formula, space group, case, method, remark, result
amorphous indium gallium zinc oxide with an atomic ratio of In:Ga:Zn = 10:1:1, -, "O atom (bonded to 3 In; 3.55 Å from the defect) at an O vacancy holding two H (charge +2; as one H on metal and a hydroxyl; the missing O was bonded to 3 In and 1 Ga; nearest metals Ga at 1.8 Å, In at 2.2 Å, In at 2.5 Å, In at 2.8 Å and In at 3.6 Å)", HSE06 on r²SCAN geometries, such values missed their lab check; a learned potential made the glass; includes a lasting rearrangement of the glass, ¹⁷O QCC (C_Q) 3.81 MHz
the reaction cyclo[CH(SiI2)CHCHCHCH]* → cyclo[CH(SiI)CHCHCHCH]* + I* on Ni/Si-terminated NiSi(010) (axes b < a < c), -, -, harmonic transition-state theory on rev-vdW-DF2, this method missed its lab check on barriers; a bond is so stretched that an adsorbate may be little more than its pieces, log10 of the forward rate coefficient in s⁻¹ at 200 °C 11.3; log10 of the forward rate coefficient in s⁻¹ at 300 °C 11.5; log10 of the forward rate coefficient in s⁻¹ at 400 °C 11.6
zircon-type hafnium(IV) silicate, -, "Al substitutional on Si adjacent to a N substitutional on O, charge +3, spin 1/2, about C1 symmetry, nucleus: O with 1 N at 1.16 Å and 2 Hf at 2.41 to 2.64 Å, 1.16 Å from the atom with the most spin", r²SCAN on HSE06 geometries, in a test radical the isotropic part was over 25% off the all-electron value, "¹⁷O Fermi contact term -20.1 MHz; axial component of the ¹⁷O hyperfine tensor, (A∥ − A_iso)/2 -43.6 MHz"
HfZrO4 (hafnium zirconate), "Pc, no. 7", "N substitutional on O, initially on an O site coordinated by 2 Hf + 2 Zr (mean bond 2.19 Å), after trapping an electron on an O site with 2 Hf + 2 Zr (mean bond 2.19 Å), magnetic moment 0 μB for q = +5 and 1 μB for q = +4, q = +4 in its metastable geometry", r²SCAN, it has rearranged away from the named sites; one charge is never the lowest (negative U); an unsure charge correction; a lower structure may be missing; this method missed its lab check, (5+/4+) thermodynamic transition level above the valence band edge 0.10 eV; (5+/4+) thermodynamic transition level below the conduction band edge 4.37 eV
cubic diamond (carbon), -, "substitutional Mg adjacent to substitutional O, charge 0, C1 but nearly Cs symmetry, atom: the defect's O, with 2 C and 1 Mg as neighbours", RPBE at r²SCAN's lattice, the ground state's spin is unsure, highest single-atom vibrational wavenumber with all other atoms frozen 891 cm^-1
"bare cubic TaN(100), distorted", -, "F atom (bonded to B, and to Ta of the surface; one of 2 alike) of intact adsorbed BF3, coverage 0.65 per nm²", r²SCAN ΔSCF on r²SCAN+rVV10 geometries, "its lab check passed, but had no case like this; the thin slab distorts; the surface is metastable, as it has a lower form; the slab is probably too thin, so it may be 0.4 eV off", "E_B(F 1s) (E_F = 0, calibrated to one experimental line) 687.05 eV"
alpha-quartz silicon(IV) oxide, "P3_221, no. 154", "Zr substitutional on Si adjacent to a Zr substitutional on Si, total magnetic moment 1 μB for q = +1 and 0 μB for q = 0", HISS, it has rearranged away from the named sites; the pair isn't bound at some charges; such values missed their lab check, "vertical optical emission energy, conduction band to defect, charge +1 before capture 5.20 eV; vertical optical transition energy for hole ionization at q = +1 3.77 eV"
carbon volume diffusion in crystalline fcc iridium, -, -, r²SCAN, this method missed its lab check, diffusion barrier of interstitial C 1.55 eV
CoSi2, Fm-3m, "cleavage through a sheet of P on Si sites in the (111) plane, fluorite-type structure, 2.05 P per nm² or 1 per 4 primitive cells of the plane, neutral cell, cut between atomic planes 1.53 Å apart, with Si outermost on both sides", PBEsol on rescaled r²SCAN geometries, not checked against measurements, segregation energy per P atom from the bulk to the relaxed fracture surface (negative for an embrittler) -0.74 eV; relative change in relaxed work of separation with respect to the pure crystal -7.1 %; Griffith work of fracture after relaxation (both fracture surfaces together) 3.18 J/m²
amine-functionalized monoclinic HfO2(001) bearing 3.8 bridging NH2 and 3.8 bridging OH groups per square nanometer, -, "C atom (in C8H25N4Sn; bonded to 3 H and N; 1.8 Å above the adsorbate-free surface's top heavy atom; one of 2 alike) of reacted Sn(NMe2)4 (turned into C8H25N4Sn (with H from the slab, on Hf and N)), adsorbed at a surface density of 0.95 × 10¹⁴ per cm²", PBEsol ΔSCF on r²SCAN+rVV10 geometries, "not checked against measurements; the surface is metastable, as it has a lower form; other products may be lower", C 1s core-level shift (CLS) referenced to C with 3 H and one N as bonded neighbors in the isolated Sn(NMe2)4 molecule -0.64 eV
hexagonal La2O3, P-3m1, "Hf on La's site next to N on O's site, charge +1, spin 1/2, on the O site with 6 La at a mean 2.73 Å, about C1 symmetry, nucleus: N with 1 Hf at 2.32 Å, 1 O at 2.63 Å and 5 La at 2.65 to 3.28 Å, part of the defect and with the most spin", DD-PBE0 on HSE06 geometries, this charge is never the stable one, a_iso(¹⁴N) 16.4 MHz; ¹⁴N dipolar HFCC A_dip (A∥ = A_iso + 2A_dip) 35.6 MHz; ¹⁴N quadrupole coupling constant e²qQ/h 5.66 MHz; Voronoi atomic spin population ρ 0.848 electrons
O vacancy with added 2 H near the interface of SiO2 on the polar faces of 4H-SiC, -, "depth 0.7 Å in a-SiO2 from interface 2, on C-face 4H-SiC (000-1)", r²SCAN, one site in one model; shallow levels aren't counted, stable charge state across the 4H-SiC band gap 0.00 e
alpha-quartz germanium oxide, "P3_121, no. 152", "Mg substitutional on Ge, N↑ − N↓ equivalent to 0 μB at q = 0 and 1 μB at q = -1, higher-lying local minimum at q = -1", DD-r²SCAN, "it has rearranged away from the named sites; one vibration describes it poorly; from an extrapolated curve; such barriers missed their lab check, and real ones can be far lower", "classical thermal barrier for electron capture from the 1D configuration-coordinate model, starting charge state 0 0.30 eV; electron capture barrier from Marcus theory (initial charge state 0) 0.21 eV; Marcus hole-capture barrier, q = -1 1.56 eV"
"3-atom Re cluster on CH3-terminated Si(111), with one CH3 per top-layer Si atom", -, -, r²SCAN+rVV10, "this method missed its lab check; reactions weren't searched for, so a lower one may exist", energy of the surface-bond-breaking configuration relative to the lowest-energy intact configuration -1.85 eV
ZnSnO3 (amorphous), -, one Ne atom, rev-vdW-DF2 on r²SCAN+rVV10 geometries, "not checked against measurements; a learned potential made the glass; in some cells the energy may include a settling of the glass, or a lower site may be missing, or the gas only turns or shifts at the saddle", "median diffusion barrier over 3 cells (highest point on the lowest-barrier path through the glass, relative to the lowest-energy site) 1.58 eV"
monoclinic zirconium oxide, "P2_1/c, no. 14", "F substitutional on O adjacent to a Hf substitutional on Zr, charge 0, spin 1/2, on the O site with 3 Zr at a mean 2.09 Å, about C1 symmetry, nucleus: Zr with 6 O at 2.12 to 2.26 Å and 1 F at 2.23 Å, with the most spin", r²SCAN on HSE06 geometries, "hardly checked against measurements for such a metal; much of the isotropic part may be the PAW potential's error; the isotropic part is numerically unsure by about 3 MHz; the orbital term is left out, and may be large; the isotropic part lacks core polarization; in a test radical the isotropic part was over 25% off the all-electron value", isotropic component of the ⁹¹Zr hyperfine tensor 67.0 MHz
B1 magnesium monoxide, -, "Sc substitutional on Mg adjacent to a H interstitial defect, charge 0, atom: O with 5 Mg at 2.10 to 2.14 Å and 1 Sc at 2.19 Å, 2.2 Å from the defect", r²SCAN, -, O Bader charge q (ground state) -1.62 e; defect-induced change in the Bader charge on oxygen 0.05 e
gas-phase reaction Rh(acac)(cod) + SiH2Cl2 = Rh(SiHCl2)(cod) + acacH, -, "Hacac: acetylacetone (enol), acac: acetylacetonate, cod: 1,5-cyclooctadiene", transition-state theory with Eckart tunneling on PW6B95-D3(BJ)//ωB97X-D3(BJ), not checked against measurements, log₁₀ of the second-order rate constant (cm³ molecule⁻¹ s⁻¹) in the infinite-pressure limit at 100 °C -24.7; log₁₀ of the second-order rate constant (cm³ molecule⁻¹ s⁻¹) in the infinite-pressure limit at 200 °C -22.6; log₁₀ of the second-order rate constant (cm³ molecule⁻¹ s⁻¹) in the infinite-pressure limit at 300 °C -21.2; log₁₀ of the second-order rate constant (cm³ molecule⁻¹ s⁻¹) in the infinite-pressure limit at 400 °C -20.2
amorphous indium gallium zinc oxide with an atomic ratio of In:Ga:Zn = 2:3:1, -, "O atom (bonded to 1 In and 2 Ga; 3.79 Å from the defect) at interstitial H (charge -1; as a hydroxyl; nearest metals Ga at 2.5 Å, In at 2.7 Å, In at 2.8 Å, In at 3.0 Å and Ga at 3.0 Å)", r²SCAN, "not checked against measurements; a learned potential made the glass; it may ionize in a larger cell; metals trap two of the electrons, and in HSE06 such forms are almost never as stable as charge +1; without the cell's charged background, about 0.2 eV higher per unit of positive charge; with the core hole its sign may differ", initial-state O 1s core-level binding energy shift relative to the O average in the defect-free film -0.16 eV; defect-induced initial-state shift in the O 1s binding energy of the same atom 0.11 eV
Zn4SeS3, P-43m, "interstitial Mo, an ordered alloy", DD-RSH-CAM, a lower state may be missing; less sure for a partly filled d or f shell; this method missed its lab check, (3+/2+) thermodynamic transition level above the valence band edge 1.17 eV; (3+/2+) thermodynamic transition level below the conduction band edge 2.53 eV; (2+/+) thermodynamic transition level above the valence band edge 2.10 eV; (2+/+) thermodynamic transition level below the conduction band edge 1.61 eV; (+/0) thermodynamic transition level above the valence band edge 3.06 eV; (+/0) thermodynamic transition level below the conduction band edge 0.65 eV
aqueous Si–O cleavage of Si(OH)F2-OH by the HF/H3O⁺ pair, -, "3 additional explicit water molecules, 1 M preassociated etchant, associative pathway", r²SCAN-D4/SMD//B3LYP-D4, this method missed its lab check, Gibbs free energy of the first transition state (Si-F bond formation and H transfer) relative to the separated reactants at 25 °C 43.0 kJ mol⁻¹; ΔG of the first intermediate (adduct) vs. separated reactants at 25 °C 18.3 kJ mol⁻¹; ΔG(separated reactants → adduct Int2) at 25 °C 7.7 kJ mol⁻¹
alpha-aluminium oxide, "R-3c, no. 167", "Ca substitutional on Al adjacent to a Zr substitutional on Al, ground-state configuration in each charge state", HSE06, not checked against measurements, "V_rel (q = +1, E_F = VBM) 23.3 Å3; ΔV_rel (q = +1, E_F = E_C) 31.5 Å3"
"stack of MoS2, WS2 and WS2 (bottom to top) in AbA BcB CaC stacking", -, "stacking listed bottom to top, anions in uppercase, layers strained to a common in-plane lattice constant", rev-vdW-DF2, not checked against measurements; this method probably binds layers somewhat too strongly, per-interface interlayer cohesive energy 22.42 meV/Å²
ZnInGaO4, R3m, "Gd on In's site, ordered model, neutral, 1e20 defects/cm³, averaged over directions", PBEsol (partly with r²SCAN force constants) + T-matrix and Boltzmann transport, "the same calculation in r2SCAN missed its lab check; the real, disordered material conducts heat much less well", 300 K lattice thermal conductivity with phonon MFPs boundary-limited to 20 nm 5.10 W/m·K; 300 K lattice thermal conductivity with phonon MFPs boundary-limited to 100 nm 8.83 W/m·K; 300 K lattice thermal conductivity with phonon MFPs boundary-limited to 1000 nm 14.7 W/m·K
gaseous GeH2I, -, name: iodogermyl radical, G0W0@ωB97X-D3(BJ)//ωB97X-D3(BJ), not checked against measurements, "negative of the energy of occupied level 7 relative to vacuum, counted from the highest, degenerate levels grouped 13.2 eV; negative of the energy of occupied level 8 relative to vacuum, counted from the highest, degenerate levels grouped 17.4 eV; negative of the energy of occupied level 9 relative to vacuum, counted from the highest, degenerate levels grouped 18.1 eV; negative of the energy of occupied level 10 relative to vacuum, counted from the highest, degenerate levels grouped 21.5 eV"
an O vacancy with added S near the interface of amorphous HfO2 on amorphous InGaZnO4, -, 0.0 Å into the amorphous HfO2 from interface 1, HSE06, one site in one model; a metastable level; the glass itself may hold the carrier; includes a wider rearrangement of the stack; this method missed its lab check, (+2/+1) charge transition level above the a-InGaZnO4 VBM 2.41 eV; (+1/0) charge transition level above the a-InGaZnO4 VBM 1.94 eV
amorphous indium gallium zinc oxide with an atomic ratio of In:Ga:Zn = 1:4:1, -, "In atom (bonded to 6 O; 3.50 Å from the defect) at interstitial H (charge -1; as H on metal; nearest metals In at 1.7 Å, Ga at 2.6 Å, In at 2.7 Å, Ga at 2.8 Å and Zn at 2.8 Å)", LAK on r²SCAN geometries, "such values missed their lab check, which had only other elements; a learned potential made the glass; usually not the lowest form at this charge", quadrupole coupling constant C_Q of ¹¹⁵In -173 MHz
interstitial oxygen near the interface of an Al2O3 layer on As-terminated In0.5Ga0.5As(001), -, "2.9 Å into the amorphous Al2O3 from interface 1, the upper As-terminated (001) face of In0.5Ga0.5As against Al2O3, bonded to 3 Al at charge -2, Fermi level at the VBM of In0.5Ga0.5As, against O2 molecules", HSE06, one site in one model; includes a wider rearrangement of the stack; the defect moves or rebonds away from this site; not converged with the cell's size; not checked against measurements, defect formation energy in charge state -2 -2.36 eV
"hydroxylated β-Ga2O3(010) surface (5.8 terminal OH nm⁻², 5.8 bridging OH nm⁻²)", -, "reaction O-H* + GaMe2Cl → O-GaMeCl* + CH4 (first ligand exchange), A = 1.37 nm² per surface cell", r²SCAN+rVV10, -, net Bader charge of the reacting H atom at the saddle point 0.43 e; net Bader charge of the reacting Ga atom at the saddle point 1.64 e; net Bader charge of the reacting C atom at the saddle point -0.47 e
bare (110)-oriented molybdenum surface, -, "ordered monolayer of C6H6O (R-OH → RO* + ½ H2, R = phenyl), packing density 4.09 molecules/nm², 2 per supercell", rev-vdW-DF2, "this kind of calculation missed its lab check; such changes were mostly too negative; a ring has leant over, and binds through its carbons", work function change upon coating -1.15 eV
the reaction HCN* → CH* + N* on Sc/Si-terminated ScSi(010) (axes c < a < b), -, -, optB88-vdW//rev-vdW-DF2, the same calculation in rev-vdW-DF2 missed its lab check, barrier height from the adsorbed reactant to the transition state 0.91 eV; transition-state energy relative to the gas-phase reactant -0.95 eV
bulk diffusion of Bi in Cu, -, -, PBEsol, the same calculation in r2SCAN missed its lab check, overall diffusion activation energy (migration plus any defect formation) 1.56 eV